Formula & System & Functional & Remark & Reaction energy for chemisorption from the gas, with reaction at the surface (negative = exothermic) [eV] \\
\hline
Si$_2$Cl$_6$ on hydroxylated wurtzite-phase ZnO(0001) carrying 5.6 μ-OH groups per nm² & coverage 0.92 per nm², reacted: split into Si2Cl5 (on O) and Cl (on Zn), 1 Si-Cl bond opened & ωB97M-V//r2SCAN+rVV10 & not checked against measurements; the slab has an unscreened polarization field; other products may be lower & -3.80 \\